First-principles data

RPBE//r2SCAN+rVV10 gives the reaction SiCl2(g) + Cl* → SiCl3* (insertion in a surface bond) at a surface Ge atom next to Ge on Si(001)-(2×1):Cl (surface supercell of 2.36 nm²) (remark: not checked against measurements) a pre-reaction adsorption energy, negative when bound of 0.15 eV and an energy change on going from the separated reactants to the product of -0.64 eV.
rev-vdW-DF2//r2SCAN+rVV10 predicts that the etch step (*Si)2(*SiBr)SiBr + H2O(g) → (*Si)2SiBr(OH) + *SiHBr (H2O breaking the Si-Si dimer bond) on Si(100)-(2×1), with one Br on each dimer atom (1.18 nm² cell) (remark: not checked against measurements) has an initial-state adsorption energy E_ad (negative for binding) of -0.15 eV and an E_rxn (product minus isolated reactants) of 0.20 eV.
HSE06-D3(BJ)//r2SCAN+rVV10 with a ωB97M-V cluster correction predicts that the etch step (*N)SiF3 + H2O(g) → *NH + SiF3(OH)(g) (H2O breaking the last Si-N back bond; once the site has reacted with 2 HF) on β-Si3N4(0001) slab capped with 6.0 OH/nm² and 6.0 NH/nm² (in-plane cell area of 1.50 nm²) (remark: not checked against measurements; the surface is metastable, as it has a lower form) has an initial-state adsorption energy E_ad (negative for binding) of -0.56 eV, an E_rxn (non-interacting products minus non-interacting reactants) of -0.34 eV, an adsorbed product complex energy with respect to the isolated reactants of -1.08 eV and an E_des of the gaseous product of 0.74 eV.
RPBE//r2SCAN+rVV10 predicts that the etch step (*O)2SiF2 + H2O(g) → (*O)SiF2(OH) + *OH (H2O breaking the Si-O back bond; once the site has reacted with 1 HF) on amorphous SiO2 (4.1 OH/nm²) (starting geometry around one Si atom: Si-F bonds of 1.57 and 1.57 Å, Si-O bonds of 1.61 and 1.61 Å, in a cell of 1.45 nm²) (remark: not checked against measurements; one patch of a glass that a learned potential made; one site of one small amorphous model; the surface is metastable, as it has a lower form) has a binding energy of the reactant on the surface before reaction (negative if bound) of -0.40 eV, an energy change from the separated reactants to the product of -0.13 eV and a reaction energy from the separated reactants to the product, at the best site found of -0.48 eV.
HSE06-D3(BJ)//r2SCAN+rVV10 gives the etch step *GaF + HF(g) → *GaF-F + H (on 1 N) (HF splitting its H-F bond) on GaN(0001), with three F for every four top Ga atoms (at a site where one N atom starts bonded to Ga at 1.95, Ga at 1.95, Ga at 1.95, Ga at 1.97 Å, 1.05 nm² cell) (remark: not checked against measurements; the polar slab has an unscreened field) a binding energy of the reactant on the surface before reaction (negative if bound) of -1.03 eV and an energy change from the separated reactants to the product of -0.34 eV.
rev-vdW-DF2//r2SCAN+rVV10 predicts that the reaction SiH4(g) + H* → SiH3* + H2(g) (exchange with a surface group; the molecule's Si atom gives one of its own H atoms to the leaving group, and takes the surface's) at a surface Ge atom on Ge(001)-(2×1):H (surface supercell of 2.56 nm²) (remark: not checked against measurements) has a pre-reaction adsorption energy, negative when bound of -0.19 eV, a reaction energy with both reactants and products at infinite separation of -0.33 eV, a product-complex energy relative to the separated reactants (products adsorbed, not yet desorbed) of -0.35 eV and an energy required to desorb the gaseous product of 0.02 eV.